| formula | space group | case | method | remark | result |
|---|---|---|---|---|---|
| low-density a-InGaZnO4 (ρ = 4.75 g/cm³) | - | O atom (bonded to 1 In, 1 Ga and 2 Zn; 3.44 Å from the defect) at an O vacancy with one H 4.3 Å away (charge +1; as H on metal; the missing O was bonded to 2 In and 1 Ga; the metals nearest to the vacant site are Ga at 1.9 Å, In at 2.4 Å, In at 2.9 Å, Zn at 3.3 Å and Zn at 4.0 Å) | HSE06 on r2SCAN geometries | such values missed their lab check; a learned potential made the glass | C_Q (e²qQ/h) of ¹⁷O -1.71 MHz |
| gaseous W(C6H6)2 | - | name: bis(benzene)tungsten | binary-encounter-Bethe (BEB) theory on Hartree-Fock orbitals with an ωB97M-V threshold | not checked against measurements | electron-impact TICS at 8 eV 3.06 Å²; electron-impact TICS at 10 eV 5.36 Å²; electron-impact TICS at 12 eV 7.87 Å²; electron-impact TICS at 15 eV 11.7 Å²; electron-impact TICS at 20 eV 18.3 Å²; electron-impact TICS at 30 eV 27.6 Å² |
| alpha-quartz SiO2 | P3221 | B on Si's site next to S on O's site, charge 0, spin 1/2, about C1 symmetry, nucleus: O with 2 Si at 1.61 Å, 3.02 Å from the atom with the most spin | r2SCAN on HSE06 geometries | in a test radical the isotropic part was over 25% off the all-electron value | isotropic ¹⁷O HFCC -9.05 MHz; ¹⁷O dipolar hyperfine coupling T (A∥ = a_iso + 2T) -2.67 MHz |
| Si28B6P4O75 glass (a borophosphosilicate with Si, B and P in the atomic proportions 14:3:2) | - | reaction B-O + CH3OH → B-OCH3 + H-O of one molecule with one B-O bond, one bond selected for low product energy, r = 1.35 Å, CN(attacked B) = 3 O, CN(leaving O) = 1 B + 1 Si, angle at the leaving atom 155° | PBE0-D3(BJ) on r2SCAN+rVV10 geometries | not checked against measurements; the glass is a bond-switching model | relative energy ΔE of the reactant complex (free gas + empty glass = 0) -0.67 eV |
| AlH3I* dissociating to AlH2I* + H* on Al/Cu-terminated θ-CuAl2(101) | - | - | r2SCAN+rVV10//rev-vdW-DF2 | the same calculation in rev-vdW-DF2 missed its lab check; no saddle was found on the path | ΔE_max of the proposed path vs. adsorbed reactant 0.17 eV |
| amorphous oxide of Ga and Zn in the atomic ratio 2:1 | - | O atom (bonded to 2 Ga and 1 Zn; 3.18 Å from the defect) at interstitial H (charge -1; as H on metal; nearest metals Ga at 1.5 Å, Ga at 2.6 Å, Ga at 2.8 Å, Ga at 3.1 Å and Zn at 3.1 Å) | HSE06 on r2SCAN geometries | such values missed their lab check; a learned potential made the glass; usually not the lowest form at this charge; includes a lasting rearrangement of the glass | C_Q (e²qQ/h) of ¹⁷O 4.62 MHz |
| TiSi2 (titanium disilicide) | #70 | randomly distributed Sn_Si substitutional defects, 4% of Si sites, equivalent to 2.9 per 100 total lattice sites | r2SCAN on PBEsol geometries | - | approximate Ti share of the projected DOS at the Fermi level 81 %; approximate Si share of the projected DOS at the Fermi level 16 %; approximate Sn share of the projected DOS at the Fermi level 2 % |
| beta-Ga2O3 | C2/m | Zn on Ga's site next to interstitial Li, in its lowest form at each charge | DD-r2SCAN | the supercell may bias an open shell's anisotropy; not checked against measurements | minimum principal component of the elastic dipole tensor, charge state +2, Fermi level at the valence band maximum (positive for expansion) 7.3 eV; middle eigenvalue of the elastic dipole tensor, charge state +2, EF at the valence band maximum (positive for lattice expansion) 13.0 eV; highest principal component of the elastic dipole tensor, P_max (charge state +2, Fermi level at the valence band maximum, positive for expansion of the host) 22.5 eV |
| ordered Ga0.125Al0.875N | #8 | Re_Al, atomically ordered alloy, substitution at the 4b Wyckoff site, 4 neighbouring N atoms, average site–N distance 1.89 Å | r2SCAN | - | shortest Re–N bond length, q = +1 1.92 Å; displacement of Re from the lattice site in charge state +1 0.25 Å; shortest Re–N bond length, q = 0 2.00 Å; displacement of Re from the lattice site in charge state 0 0.39 Å; shortest Re–N bond length, q = -1 2.08 Å; displacement of Re from the lattice site in charge state -1 0.20 Å |
| hafnon (hafnium orthosilicate) | - | La_Hf-P_Si associate, most favourable atomic arrangement for each defect charge | HSEsol | not checked against measurements | P_min (q = 0), lowest principal value of the elastic dipole tensor Pij (P > 0 for expansion) 19.2 eV; median of the three elastic dipole tensor eigenvalues for the defect with charge 0 (positive when the crystal tends to expand) 24.3 eV; largest principal value of the elastic dipole tensor in charge state 0 (positive for lattice expansion) 24.5 eV |
| (10-13)[1-210] symmetric tilt grain boundary in hcp Ru | - | pulled along its normal at 0 K with the lateral lattice held, 44-site bicrystal 2.7 Å across at its narrowest with boundaries 13 Å apart, 450 eV cutoff, strain counted from the clean bicrystal's length | r2SCAN | not fully relaxed | radius of the largest cavity at a strain of 12%, from its centre to the nearest nucleus 2.6 Å; greatest lateral slip between neighboring atoms at 12% applied strain 0.8 Å |
| monoclinic hafnium dioxide | #14 | W_Hf-V_O associate, at the O site with 4 Hf neighbors (average distance 2.20 Å), spin moment 2 μB in the +2 charge state and 1 μB in the +1 charge state, with the +2 charge state in a metastable structure | HISS | - | ΔQ (+2/+1) 3.80 amu^½ Å; largest atomic displacement between the +2 and +1 charge states 0.18 Å |
| O_i point defect near the interface of a-HfO2 on a-InGaZnO4 | - | 0.0 Å deep into amorphous HfO2 (interface 1), Q = +2 bonded to 2 O, Q = -2 bonded to 1 Ga + 1 Hf + 1 Zn | TASK | one site in one model; the glass itself may hold the carrier; includes a wider rearrangement of the stack; the defect moves or rebonds away from this site; not converged with the cell's size; its depth differs with its charge; the same calculation in HSE06 missed its lab check | trap energy ET − EV for the 0/-2 transition, with respect to the a-InGaZnO4 valence band 0.91 eV |
| surface-hydroxylated α-Al2O3(0001) with bridge-bonded OH at an areal density of 15.3 nm⁻² | - | band of the bend of OH bonded to Hf (one mode per cell) at the reacting site after the step O-H* + O-Hf(OH)3* → (O)2Hf(OH)2* + H2O (earlier: HfCl4 binds at O-H and loses Cl as HCl, then H2O replaces the grafted group's Cl with OH, releasing HCl (three times)), supercell cross-section 1.4 nm² | PBEsol | not checked against measurements; the product may have lower forms; rough, from few k-points | total in-plane IR intensity per cell (both components added) 260 km/mol |
| O vacancy with added N near the amorphous Al2O3/amorphous InGaZnO4 interface | - | in the amorphous InGaZnO4, 0.2 Å away from interface 1 | TASK | one site in one model; a metastable level in HSE06; the glass itself may hold the carrier; the defect moves or rebonds away from this site; includes a wider rearrangement of the stack; its depth differs with its charge; the same calculation in HSE06 missed its lab check | trap energy ET − EV for the +4/+3 transition, with respect to the a-InGaZnO4 valence band 1.82 eV |
| Cl at the Σ5 (001) twist grain boundary in fcc Ir | - | substituting for Ir, 2.71 solute atoms per nm² | PBEsol + Landauer transport | the same calculation in r2SCAN missed its lab check on pure metals' clean boundaries; may not be converged | additional specific resistance due to the solute 0.14 fΩ m²; ASR (area-specific resistance) 0.741 fΩ m²; mean probability of electron backscattering at the interface 60.2 %; Landauer–Büttiker conductance per unit area 0.8124 ×10¹⁵ S/m² |
| reaction HfCp2NCl* → HfCp2Cl* + N* on Hf/N-terminated HfN(100) | - | - | harmonic transition-state theory on r2SCAN+rVV10//rev-vdW-DF2 | the same calculation in rev-vdW-DF2 missed its lab check on barriers; only an estimate, as no saddle converged | log10 k_fwd (s⁻¹) at 200 °C -15.6; log10 k_fwd (s⁻¹) at 300 °C -11.0; log10 k_fwd (s⁻¹) at 400 °C -7.7; base-10 logarithm of the per-site reverse rate constant in s⁻¹ at 300 °C and unit coverages 2.6 |
| gas-phase ion-pair formation e⁻ + Mo(C2Me2)(CO)5 → Mo(C2Me2)(CO)4⁻ + CO⁺ + e⁻ | - | C2Me2: 2-butyne | B2GP-PLYP-D3(BJ)//ωB97X-D3(BJ) | not checked against measurements | thermodynamic threshold (T = 0 K) 14.28 eV |
| a-Al2O3/a-In3GaZn2O8 stack | - | Zn atom (bonded to 4 O at 1.95 to 2.07 Å; 1.3 Å from the defect's centre; 0.7 Å into the amorphous In3GaZn2O8 from the interface) at an In vacancy with added 2 H (charge +1; 1.5 Å into the amorphous In3GaZn2O8 from the interface) in a stack | HSE06 ΔSCF | atoms' shifts narrowly missed their lab check; one small model of the interface; includes a wider rearrangement of the stack | core-level shift (CLS) of Zn 2p from its mean binding energy inside the pristine (defect-free) amorphous In3GaZn2O8 1.01 eV |
| reaction HF* → F* + H* on Si-terminated MnP-type RhSi(011) (axes b < a < c) precovered with 10.1 F per nm² | - | cell cross-section 1.58 nm^2 | RPBE//rev-vdW-DF2 | the surface itself rearranges; the layer rearranges into a lower form than its reference; the layer has a lower arrangement that the search missed; counts from the reactant's rearranged layer; the top may be too high, as its layer is in a higher form than the reactant's; may include a further rebuilding of the surface | activation energy from the adsorbed reactant 0.50 eV |
| β-Si3N4(0001) with 6.0 F and 6.0 NH per nm² | - | Al atom (bonded to 3 Cl, and to F of the surface) of intact adsorbed AlCl3, coverage 0.67 per nm² | r2SCAN ΔSCF on r2SCAN+rVV10 geometries | not checked against measurements | Al 2p3/2 CLS relative to Al coordinated to 3 Cl in an isolated AlCl3 molecule -1.64 eV; Al 2p3/2 initial-state shift vs. Al bound to 3 Cl in AlCl3(g) -0.77 eV; final-state contribution to the Al 2p3/2 core-level shift relative to Al bonded to 3 Cl in gas-phase AlCl3 -0.87 eV |
| 4H-SiC | P63mc | Al on Si's site next to Cl on C's site, 4H polytype, charge +2, on the Si site with 4 C at 1.88 to 1.89 Å and the C site with 4 Si at 1.89 Å, atom: Al with 3 C at 1.91 Å and 1 Cl at 2.38 Å, part of the defect | PBEsol ΔSCF on r2SCAN geometries | such values missed their lab check, which had only other elements | Al 2p binding energy minus that of aluminum substituting for silicon in charge state -1 1.88 eV |
| zinc-blende GaP | F-43m | Au migration by the interstitial mechanism, path: the lowest for long-range travel, charge -1 | r2SCAN | a rival form or path lies close; not checked against measurements | migration volume ΔVm = ∂Em/∂P -1.8 Å³; rate of change of the diffusion barrier with equibiaxial tensile strain in the (001) plane, lowest value over orientations -18 meV/%; strain derivative of the migration barrier for biaxial strain in the (001) plane (tensile positive), maximum over orientations 61 meV/%; minimum strain derivative of the migration barrier over orientations, uniaxial stress along [110] (tensile strain positive) -46 meV/%; max. dE_m/dε over orientations (uniaxial stress ∥ [110], tensile ε > 0) 77 meV/% |
| cubic Y2O3 | Ia-3 | Si on Y's site next to Zr on Y's site, charge +1, spin 1/2, on the Y site with 6 O at a mean 2.28 Å and the Y site with 6 O at a mean 2.28 Å, about C1 symmetry, nucleus: Y with 6 O at 2.21 to 2.66 Å, 3.98 Å from the atom with the most spin | PBEsol on HSE06 geometries | hardly checked against measurements for such a metal; this charge is never the stable one; the isotropic part lacks core polarization | ⁸⁹Y isotropic hyperfine coupling constant -38.9 MHz; anisotropic ⁸⁹Y hyperfine parameter b (A∥ = a + 2b) -3.06 MHz |